First-principles data

crystal & case & method & remark & result \\
\hline
amorphous InGaZnO4 cooled from the melt at 3 K/ps & Zn atom (with a share of the trapped electrons; neighbours O at 1.98, 2.01 and 2.08 Å; nearest metal Ga at 2.50 Å; 1.42 Å from the defect) at an O vacancy holding one H (charge -1; as H on metal; the missing O was bonded to 2 Ga and 1 Zn; nearest metals Zn at 1.4 Å, Ga at 1.4 Å, Ga at 2.0 Å, Zn at 3.4 Å and Zn at 3.7 Å) & HSE06 ΔSCF on r²SCAN geometries & not checked against measurements; a learned potential made the glass; it may ionize in a larger cell; metals trap two of the electrons, and in HSE06 such forms are almost never as stable as charge +1; without the cell's charged background, about 0.2 eV higher per unit of positive charge & Zn 2p XPS binding energy shift vs. the mean over Zn atoms in the defect-free film -0.42 eV \\
alpha-quartz silica & C substituting for Si complexed with a Si vacancy, charge -3, spin 1/2, about C1 symmetry, nucleus: O with 2 Si at 1.60 to 1.62 Å, part of the defect, 3.67 Å from the atom with the most spin & DFT-HSE06 & HSE06, which gave the structure, may spread the hole too far & ¹⁷O isotropic hyperfine coupling constant 0.08 MHz; ¹⁷O anisotropic HFCC A_aniso (A∥ = A_iso + 2A_aniso) -0.16 MHz; ¹⁷O quadrupole coupling constant -5.74 MHz; η_EFG 0.24; net unpaired spin inside the atomic Voronoi polyhedron 0.000 electrons \\